First-principles data

Crystal, System, Method, Remark, ¹⁷O QCC (C_Q) [MHz]
low-density non-crystalline InGaZnO₄ (mass density 5.24 g/cm³), "O atom (bonded to 1 In and 2 Ga; 2.70 Å from the defect) at interstitial H (charge +1; as a hydroxyl; nearest metals Ga at 2.5 Å, Zn at 2.7 Å, In at 2.9 Å, Ga at 3.0 Å and In at 3.0 Å)", LAK on r2SCAN geometries, such values missed their lab check; a learned potential made the glass, 5.29